Calculated properties

Calculations on a shorted capacitor of polar (Pca21) Hf0.5Zr0.5O2 (001) between W(110) electrodes (8 cation planes thick, ordered alloy, bcc W strained to fit the film, abrupt single-domain model, polarization counted from cubic fluorite, with Sr in place of all the outermost cations and 1 O removed for each outermost cation at its top interface, polarized away from the top interface, planes counted from the interface that the polarization points away from) with r²SCAN+rVV10 (remark: not checked against measurements) yield an out-of-plane polar cation-anion offset in cation plane 2 of 0.84 Å, an out-of-plane polar cation-anion offset in cation plane 3 of 0.33 Å, an out-of-plane polar cation-anion offset in cation plane 4 of 0.33 Å, an out-of-plane polar cation-anion offset in cation plane 5 of 0.33 Å, an out-of-plane polar cation-anion offset in cation plane 6 of 0.34 Å and an out-of-plane polar cation-anion offset in cation plane 7 of 0.34 Å. Calculations on a shorted capacitor of polar (Pca21) Hf0.5Zr0.5O2 (001) between Mo(110) electrodes (8 cation planes thick, ordered alloy, bcc Mo strained to fit the film, abrupt single-domain model, polarization counted from cubic fluorite, with Al in place of the metal of the electrode's first plane at its top interface, polarized toward the top interface, planes counted from the interface that the polarization points away from) with r²SCAN+rVV10 (remark: not checked against measurements) yield an out-of-plane polar cation-anion offset in cation plane 2 of 0.23 Å, an out-of-plane polar cation-anion offset in cation plane 3 of 0.25 Å, an out-of-plane polar cation-anion offset in cation plane 4 of 0.25 Å, an out-of-plane polar cation-anion offset in cation plane 5 of 0.25 Å, an out-of-plane polar cation-anion offset in cation plane 6 of 0.24 Å and an out-of-plane polar cation-anion offset in cation plane 7 of 0.24 Å. Calculations on an orthorhombic (Pca2_1) HfO2(001) ferroelectric capacitor with Ti-terminated TiN(111) electrodes at zero bias (8 cation planes thick, rock-salt TiN strained to fit the film, abrupt single-domain model, polarization counted from cubic fluorite, with 1/2 O removed and 1/2 F added for each outermost cation at its top interface, polarized away from the top interface, planes counted from the interface that the polarization points away from) with r²SCAN+rVV10 (remark: not checked against measurements) yield an out-of-plane polar cation-anion offset in cation plane 2 of 0.27 Å, an out-of-plane polar cation-anion offset in cation plane 3 of 0.28 Å, an out-of-plane polar cation-anion offset in cation plane 4 of 0.28 Å, an out-of-plane polar cation-anion offset in cation plane 5 of 0.29 Å, an out-of-plane polar cation-anion offset in cation plane 6 of 0.29 Å and an out-of-plane polar cation-anion offset in cation plane 7 of 0.29 Å. With r²SCAN+rVV10, we obtain for an orthorhombic (Pca2_1) Hf0.5Zr0.5O2(001) ferroelectric capacitor with Ti-terminated TiN(111) electrodes at zero bias (8 cation planes thick, ordered alloy, rock-salt TiN strained to fit the film, abrupt single-domain model, polarization counted from cubic fluorite, with Y in place of all the outermost cations and 1/2 O removed for each outermost cation at its top interface, polarized away from the top interface, planes counted from the interface that the polarization points away from) (remark: not checked against measurements; the film became distorted at an interface) an out-of-plane polar cation-anion offset in cation plane 2 of 0.34 Å, an out-of-plane polar cation-anion offset in cation plane 3 of 0.22 Å, an out-of-plane polar cation-anion offset in cation plane 4 of 0.22 Å, an out-of-plane polar cation-anion offset in cation plane 5 of 0.22 Å, an out-of-plane polar cation-anion offset in cation plane 6 of 0.22 Å and an out-of-plane polar cation-anion offset in cation plane 7 of 0.14 Å. Calculations on a short-circuited Rh(110)/HfO2(001)/Rh(110) capacitor with a polar Pca2_1 film (8 cation planes thick, fcc Rh strained to fit the film, abrupt single-domain model, polarization counted from cubic fluorite, polarized from bottom to top, with one O moved from the film's outermost layer into the electrode at the bottom interface, one per 79 Å², neutral cell, planes counted from the interface that the polarization points away from) with r²SCAN+rVV10 (remark: not checked against measurements) yield an out-of-plane polar cation-anion offset in cation plane 2 of 0.30 Å, an out-of-plane polar cation-anion offset in cation plane 3 of 0.31 Å, an out-of-plane polar cation-anion offset in cation plane 4 of 0.31 Å, an out-of-plane polar cation-anion offset in cation plane 5 of 0.32 Å, an out-of-plane polar cation-anion offset in cation plane 6 of 0.32 Å and an out-of-plane polar cation-anion offset in cation plane 7 of 0.34 Å. With r²SCAN+rVV10, we obtain for a shorted capacitor of polar (Pca21) Hf0.5Zr0.5O2 (111) between Ru(0001) electrodes (6 cation planes thick, ordered alloy, hcp Ru strained to fit the film, abrupt single-domain model, polarization counted from cubic fluorite, with Sc in place of all the outermost cations and 1/2 O removed for each outermost cation at its top interface, polarized away from the top interface, planes counted from the interface that the polarization points away from) (remark: not checked against measurements) an out-of-plane polar cation-anion offset in cation plane 2 of 0.15 Å, an out-of-plane polar cation-anion offset in cation plane 3 of 0.16 Å, an out-of-plane polar cation-anion offset in cation plane 4 of 0.17 Å, an out-of-plane polar cation-anion offset in cation plane 5 of 0.16 Å and an out-of-plane polar cation-anion offset in cation plane 6 of 0.21 Å. Calculations on an orthorhombic (Pca2_1) HfO2(001) ferroelectric capacitor with Zr-terminated ZrB2(0001) electrodes at zero bias (8 cation planes thick, AlB2-type ZrB2 strained to fit the film, abrupt single-domain model, polarization counted from cubic fluorite, planes counted from the interface that the polarization points away from) with r²SCAN+rVV10 (remark: not checked against measurements) yield an out-of-plane polar cation-anion offset in cation plane 2 of 0.25 Å, an out-of-plane polar cation-anion offset in cation plane 3 of 0.26 Å, an out-of-plane polar cation-anion offset in cation plane 4 of 0.27 Å, an out-of-plane polar cation-anion offset in cation plane 5 of 0.27 Å, an out-of-plane polar cation-anion offset in cation plane 6 of 0.26 Å and an out-of-plane polar cation-anion offset in cation plane 7 of 0.18 Å.